With r2SCAN meta-GGA, we obtain for CoFe7 (space group Fm-3m, no. 225) a calculated band gap of 0.00 eV.

Calculations on F8TlV (space group Amm2, no. 38) with M06-SX yield a calculated band gap of 3.80 eV.

With HSEsol, we obtain for Al3As4Ga (space group R3m, no. 160) a calculated band gap of 1.99 eV. In the lab, Ga0.25Al0.75As (alloy, F-43m) shows a band gap of 2.0 eV (300 K, indirect, Schottky barrier photoresponse).

Calculations on Al2AsSb (space group R3m, no. 160) (constrained to the Ga2AsSb lattice) with GGA-PBEsol yield a calculated band gap of 0.64 eV.

With HSE06 hybrid DFT, we obtain for Zr2S (space group P63/mmc) (at 10 GPa) a calculated band gap of 0.00 eV.

With BEEF-vdW, we obtain for Ge2IrNiSi2Zr4 (space group Cm, no. 8) a calculated band gap of 0.00 eV.

Calculations on Li4O6Rb2U (space group P-3m1, no. 164) with HSE06 hybrid DFT yield a calculated band gap of 4.09 eV.

With GGA-PBEsol, we obtain for PbSc (space group Pnma, no. 62) a calculated band gap of 0.00 eV.

With DD-RSH-CAM, we obtain for C3H9ClSi (space group P2_1/m, no. 11) (at 1 GPa) a calculated band gap of 9.80 eV.

Calculations on Ce2Cl2Ge (space group P-3m1, no. 164) (at 2 GPa) with r²SCAN+D3(BJ) yield a calculated band gap of 0.00 eV.

With GW (G0W0 from r²SCAN), we obtain for Ga2STe (space group P-6m2, no. 187) (0% unlike-species pairs, P3m1 ordering) a calculated band gap of 1.62 eV.

Calculations on CrN4V2W (space group Cmmm, no. 65) with HSE06 hybrid DFT yield a calculated band gap of 0.00 eV.